Computed values

compound  space group  case  method  remark  result
NiSi2  Fm-3m  +2% biaxial strain in the (111) plane, other dimensions held  PW91  -  mean density of states in a window of roughly ±0.2 eV centred on EF 0.316 states/eV per atom; mean carrier speed at the Fermi energy 6.892 10⁵ m/s
ReZrS2Te2  P-6m2  -  r²SCAN+D3(BJ)  -  mean density of states in a window of roughly ±0.2 eV centred on EF 0.903 states/eV per atom
Ni2Pd2GeSi3  Pm  +0.75% biaxial strain in the (010) plane  TPSS  -  mean density of states in a window of roughly ±0.2 eV centred on EF 0.277 states/eV per atom
HgAsSe2  R-3m  -  PBE  -  mean density of states in a window of roughly ±0.2 eV centred on EF 0.484 states/eV per atom; mean carrier speed at the Fermi energy 6.988 10⁵ m/s
V2GeO2  -  2D sheet  RPBE  -  mean density of states in a window of roughly ±0.2 eV centred on EF 0.535 states/eV per atom; near-EF spin polarization 59.03 %; largest atomic spin magnetic moment 1.598 μ_B
LaTe  Fm-3m  on the lattice of LaSe  PBE  -  mean density of states in a window of roughly ±0.2 eV centred on EF 0.573 states/eV per atom; mean carrier speed at the Fermi energy 7.556 10⁵ m/s
AgCuAl  C2/m  -1.5% biaxial strain in the (001) plane  PBEsol  -  mean density of states in a window of roughly ±0.2 eV centred on EF 0.250 states/eV per atom; direction-averaged in-plane stress σip (positive for tension) -1.618 GPa
VTiO4  Cmmm  -  PBEsol  -  mean density of states in a window of roughly ±0.2 eV centred on EF 0.483 states/eV per atom; near-EF spin polarization 98.73 %; largest atomic spin magnetic moment 0.938 μ_B
Pb4C3Ge  P3m1  -  vdW-DF-cx  -  mean density of states in a window of roughly ±0.2 eV centred on EF 0.277 states/eV per atom
SnTiTe4  P2/m  -  rSCAN  -  mean density of states in a window of roughly ±0.2 eV centred on EF 0.443 states/eV per atom
Pd2Fe3  I4/mmm  -  r2SCAN  -  mean density of states in a window of roughly ±0.2 eV centred on EF 0.637 states/eV per atom; near-EF spin polarization -63.32 %; largest atomic spin magnetic moment 3.102 μ_B
ordered Ta0.5Nb0.5O2  Cmmm  -  PW91  -  mean density of states in a window of roughly ±0.2 eV centred on EF 0.502 states/eV per atom
CdY  Pm-3m  on the lattice of YZn  WC  doubtful: the average over energy may be far from the value at the Fermi level itself, and can even change the other way  mean density of states in a window of roughly ±0.2 eV centred on EF 1.318 states/eV per atom
PdNiSi  P-62m  +1.5% uniaxial strain along [0001]  PBEsol  -  mean density of states in a window of roughly ±0.2 eV centred on EF 0.248 states/eV per atom; longitudinal stress in uniaxial tension (+) or compression (−) 0.745 GPa
TaSi3C4  P3m1  -  PBE  -  mean density of states in a window of roughly ±0.2 eV centred on EF 0.335 states/eV per atom
WC-type MoN  P-6m2  +2.4% biaxial strain in the (0001) plane  rSCAN  -  mean density of states in a window of roughly ±0.2 eV centred on EF 0.556 states/eV per atom; mean carrier speed at the Fermi energy 6.112 10⁵ m/s; elastic strain energy 22.82 meV per atom; direction-averaged in-plane stress σip (positive for tension) 15.18 GPa